[DFT-PBEsol] MgAl2Te4 (I-4): hole effective mass m_h* harmonically averaged over directions = 0.378 m0, shear modulus (VRH average) = 15.34 GPa, Hill Young's modulus E_H = 39.04 GPa, elastic stiffness c11 = 41.16 GPa, elastic stiffness c12 = 17.38 GPa
[DFT-r2SCAN] LuScAs2O8 (I-4): hole effective mass m_h* harmonically averaged over directions = 1.748 m0, Γ-point frequency of the computational cell's topmost phonon branch = 819.4 cm-1, alloy formation enthalpy from the I41/a parent compounds LuAsO4 and ScAsO4 = 7.612 meV per atom
[DFT-r2SCAN] CdZn7S6Se2 (P3m1): hole effective mass m_h* harmonically averaged over directions = 0.444 m0
[DFT-PBEsol] ScBiO4 (C2/c): hole effective mass m_h* harmonically averaged over directions = 2.493 m0, shear modulus (VRH average) = 52.66 GPa, Hill Young's modulus E_H = 139.3 GPa, Hill-averaged Poisson ratio = 0.323, longitudinal wave velocity of the polycrystalline aggregate = 5.200 km s⁻¹
[DFT-PBEsol] CdZn3O4 (R-3m) (remark: doubtful): hole effective mass m_h* harmonically averaged over directions = 0.745 m0
[DFT-r2SCAN] CdMg5S4Te2 (P3m1): hole effective mass m_h* harmonically averaged over directions = 0.524 m0
[DFT-r2SCAN] Cs4Na2Li2TeSe3 (Fmm2): hole effective mass m_h* harmonically averaged over directions = 1.038 m0, Γ-point frequency of the computational cell's topmost phonon branch = 282.4 cm-1, alloy formation enthalpy from the P-4m2 parent compounds Cs2NaLiTe2 and Cs2NaLiSe2 = 9.488 meV per atom
[rSCAN] NaLiTe (P4/nmm): hole effective mass m_h* harmonically averaged over directions = 0.524 m0
[DFT-PBEsol] Li2ZnIn2Se4S (Cm): hole effective mass m_h* harmonically averaged over directions = 0.400 m0
[DFT-PBEsol] Mg2Si3GeO10 (P-1): hole effective mass m_h* harmonically averaged over directions = 2.946 m0, shear modulus (VRH average) = 92.24 GPa, Hill Young's modulus E_H = 233.4 GPa, Hill-averaged Poisson ratio = 0.265, longitudinal wave velocity of the polycrystalline aggregate = 8.751 km s⁻¹
[mBJ] ScGaAlN3 (P3m1): hole effective mass m_h* harmonically averaged over directions = 0.808 m0
[r2SCAN+D3(BJ)] Ag2GaBSe2S2 (C2): hole effective mass m_h* harmonically averaged over directions = 0.749 m0, alloy formation enthalpy from the I-4 parent compounds Ag2GaBS4 and Ag2GaBSe4 = 1.190 meV per atom
[DFT-PBEsol] RbTlTeSe4 (Cm): hole effective mass m_h* harmonically averaged over directions = 0.545 m0, shear modulus (VRH average) = 10.47 GPa, Hill Young's modulus E_H = 27.20 GPa, Hill-averaged Poisson ratio = 0.299, longitudinal wave velocity of the polycrystalline aggregate = 2.493 km s⁻¹
[DFT-r2SCAN] PbBeZn2S4 (P3m1): hole effective mass m_h* harmonically averaged over directions = 0.863 m0
[DFT (LDA)] Cs2NaScH6 (Fm-3m): hole effective mass m_h* harmonically averaged over directions = 0.862 m0, shear modulus (VRH average) = 16.94 GPa, Hill Young's modulus E_H = 41.13 GPa, elastic stiffness c11 = 39.86 GPa, elastic stiffness c12 = 16.03 GPa
[DFT-PBEsol] CsK2BiF6 (R3) (remark: doubtful): hole effective mass m_h* harmonically averaged over directions = 5.190 m0
[DFT (LDA)] Ge2STeSe2 (Cm) (remark: doubtful): hole effective mass m_h* harmonically averaged over directions = 1.673 m0
[DFT-PBEsol] CsKSeF6 (P312) (remark: doubtful): hole effective mass m_h* harmonically averaged over directions = 4.389 m0
[r2SCAN+D3(BJ)-ATM] HgZnSeS (Cc): hole effective mass m_h* harmonically averaged over directions = 0.181 m0, alloy formation enthalpy from the I-42d parent compounds HgZnS2 and HgZnSe2 = 3.259 meV per atom
[DFT-r2SCAN] SrCa2NAs (P4/mmm): hole effective mass m_h* harmonically averaged over directions = 0.232 m0
[DFT-PBEsol] Ca2CN2Cl2 (C2/m) (remark: doubtful): hole effective mass m_h* harmonically averaged over directions = 1.532 m0
[DFT-PBEsol] Rb2Li2HfSe4 (C222): hole effective mass m_h* harmonically averaged over directions = 0.898 m0, shear modulus (VRH average) = 9.86 GPa, Hill Young's modulus E_H = 24.78 GPa, Γ-point frequency of the computational cell's topmost phonon branch = 411.8 cm-1, Hill-averaged Poisson ratio = 0.256, longitudinal wave velocity of the polycrystalline aggregate = 2.635 km s⁻¹
[DFT-PBEsol] KTaN2 (I-42d): hole effective mass m_h* harmonically averaged over directions = 0.947 m0, shear modulus (VRH average) = 28.69 GPa, Hill Young's modulus E_H = 73.72 GPa, elastic stiffness c11 = 113.7 GPa, elastic stiffness c12 = 24.45 GPa
[DFT (LDA)] BaSrCl4 (P4/mmm), 1 + 1 superlattice (remark: doubtful): hole effective mass m_h* harmonically averaged over directions = 0.980 m0